| Crystal | System | Theory | Remark | Infrared band strength per cell for out-of-plane polarisation [km/mol] |
|---|---|---|---|---|
| (10-10) surface of α-quartz SiO2 bearing 7.6 vicinal silanols per nm² | band of the rock of CH3 bonded to Si (mixed with the antisymmetric Si-C stretch of CH3 bonded to Si; motion of the slab's own bonds; the 3rd highest in wavenumber of 3 such; 2 modes per cell) at the reacting site after the step O-H* + SiMe3(NMe2) → O-SiMe3* + HNMe2, 1.3 nm² cell | DFT-PBEsol | not checked against measurements; the product may have lower forms; less sure, as it couples to atoms that were held | 0.1 |